{"formula": "cubic SrTiF6", "sg": "#225", "xc": "PBEsol", "shear modulus (Hill average) [GPa]": 20.00, "Young's modulus (Hill average) [GPa]": 53.39, "elastic constant C11 [GPa]": 141.9, "elastic constant C12 [GPa]": 9.82, "elastic constant C44 [GPa]": 6.27}
{"formula": "AlInGaBAs4", "sg": "Pm", "xc": "PBEsol", "shear modulus (Hill average) [GPa]": 42.87, "Young's modulus (Hill average) [GPa]": 108.2, "highest zone-centre vibration of the computed cell [cm⁻¹]": 570.7, "energy of mixing from In2GaBAs4 and Al2GaBAs4 in the Pmm2 structure [meV/atom]": 2.856, "Poisson's ratio (Hill average)": 0.262, "Vickers hardness (empirical estimate) [GPa]": 6.473}
{"formula": "Mg2BN2I", "sg": "C2/c", "xc": "MACE-MPA-0 (machine-learned potential)", "shear modulus (Hill average) [GPa]": 31.87, "Young's modulus (Hill average) [GPa]": 80.52, "Poisson's ratio (Hill average)": 0.263, "longitudinal speed of sound in a polycrystal [km/s]": 5.368, "transverse speed of sound in a polycrystal [km/s]": 3.043, "elastic Debye temperature [K]": 390.0}
{"formula": "tetragonal Li7O2Cl3", "sg": "#139", "xc": "PBEsol", "shear modulus (Hill average) [GPa]": 32.18, "Young's modulus (Hill average) [GPa]": 78.94, "elastic constant C11 [GPa]": 90.50, "elastic constant C12 [GPa]": 25.12, "elastic constant C13 [GPa]": 29.59}